First-principles data

second transition state in the aqueous cleavage of the Si-N bond of Si(NHSiH3)2(OH)-NHSiH3 (a cluster model of silicon nitride) by water (helped by ethylenediamine), 3 further explicit waters, etchant at 1 mol/L, associative path; at this point: H transfer
functional: B3LYP-D4/C-PCM
Si–N_LG distance (LG: leaving group): 1.744 Å
imaginary frequency (absolute value): 318 cm^-1

first transition state for cleavage of the Si-N bond in the silicon nitride cluster model Si(NH2)3-NH2 by aqueous H2F3⁻, 3 further explicit waters, etchant at 1 mol/L, associative path; at this point: Si-F forms
functional: B3LYP-D4/C-PCM
Si–N_LG distance (LG: leaving group): 1.854 Å
imaginary frequency (absolute value): 149 cm^-1
length of the partially formed Si-F bond: 2.385 Å
∠(forming bond, bond to LG): 75 degrees